Computed values

formula  system  theory  remark  isotropic aggregate bulk modulus, (KV + KR)/2 [GPa]  VRH shear modulus [GPa]
polar orthorhombic ZrO₂ (space group 29) with cation-site Gd at 18.8% and compensating O vacancies on 4.69% of the O sublattice  zero stress, one Zr₂₆Gd₆O₆₁ special quasirandom structure (SQS)  r2SCAN+rVV10  not checked against measurements; the polar phase is strongly distorted; a more distorted form of the stress-free polar phase is lower  193  79
HfO₂:Sr (monoclinic P21/c, Sr = 6.25% of cations, compensating V_O = 3.12% of O sites, adjacent cation planes ⊥ polar-phase b filled sequentially with Sr)  Hf₃₀Sr₂O₆₂ periodic cell, no epitaxial constraint, relaxed lattice  r2SCAN+rVV10  not checked against measurements  167  88
tetragonal (P42/nmc) ZrO2 with Ga on 6.25% of the cation sites and V on 6.25% of the cation sites  stress-free, one quasi-random Zr28Ga2V2O64 cell  r2SCAN+rVV10  not checked against measurements; the tetragonal cell is distorted, and is tetragonal only on average  195  60
Pca2₁ ZrO₂ with Y on 3.12% and Nb on 3.12% of the cation sites  zero stress, one Zr₃₀YNbO₆₄ special quasirandom structure (SQS)  HSE06  not checked against measurements  201  106
polar o-phase (Pca21) Hf₀.₂₅Zr₀.₇₅O₂ containing uncompensated O vacancies at a site concentration of 1.56%  zero stress, one Zr₂₄Hf₈O₆₃ special quasirandom structure (SQS)  r2SCAN+rVV10  not checked against measurements  212  111
polar orthorhombic (Pca21) Hf0.5Zr0.5O2 with La on 3.12% of the cation sites, Al on 3.12% of the cation sites and compensating vacancies on 1.56% of the O sites  stress-free, one quasi-random Hf15Zr15LaAlO63 cell  HSE06  not checked against measurements  196  105
polar orthorhombic ZrO₂ (space group 29) with cation-site Sm at 18.8% and compensating O vacancies on 4.69% of the O sublattice  zero stress, one Zr₂₆Sm₆O₆₁ special quasirandom structure (SQS)  r2SCAN+rVV10  not checked against measurements; the polar phase is strongly distorted  190  81
polar orthorhombic (Pca21) Hf0.5Zr0.5O2 with Sr on 3.12% of the cation sites and compensating vacancies on 1.56% of the O sites  stress-free, one quasi-random Zr16Hf15SrO63 cell  HSE06  not checked against measurements  205  105